* amorphous Ga-Zn mixed oxide with a molar Ga-to-Zn ratio of 2:1, Ga atom (neighbours O at 1.82, 1.83, 1.83 and 1.85 Å; nearest metal Zn at 3.03 Å; 4.66 Å from the defect) at an O vacancy holding one H (charge 0; as H on metal; the missing O was bonded to 3 Ga; nearest metals Ga at 1.7 Å, Ga at 1.7 Å, Ga at 2.0 Å, Ga at 3.3 Å and Zn at 3.4 Å): LAK on r2SCAN geometries (remark: not checked against measurements; a learned potential made the glass; the isotropic part lacks core polarization; this form is never the stable one in HSE06) isotropic hyperfine parameter for ⁶⁹Ga 40.0 MHz, ⁶⁹Ga principal HFCC (smallest in magnitude) 37.9 MHz, ⁶⁹Ga hyperfine tensor eigenvalue of second-largest magnitude 38.3 MHz, principal ⁶⁹Ga hyperfine coupling constant of largest magnitude 43.8 MHz
* amorphous Ga-Zn mixed oxide with a molar Ga-to-Zn ratio of 5:1, Ga atom (neighbours O at 1.80, 1.83 and 1.89 Å; nearest metal Ga at 2.74 Å; 1.8 Å from the defect) with the most spin in its sphere at an O vacancy holding one H (charge 0; as H on metal; the missing O was bonded to 3 Ga; nearest metals Ga at 1.6 Å, Ga at 1.8 Å, Ga at 2.0 Å, Ga at 3.5 Å and Ga at 3.5 Å): DFT-r2SCAN (remark: not checked against measurements; a learned potential made the glass; the structure isn't a minimum in HSE06; this method's Ga and In couplings were 30 to 70% too small in two measured radicals; the isotropic part lacks core polarization; this form is never the stable one in HSE06) isotropic hyperfine parameter for ⁶⁹Ga 1472 MHz, ⁶⁹Ga principal HFCC (smallest in magnitude) 1401 MHz, ⁶⁹Ga hyperfine tensor eigenvalue of second-largest magnitude 1406 MHz, principal ⁶⁹Ga hyperfine coupling constant of largest magnitude 1610 MHz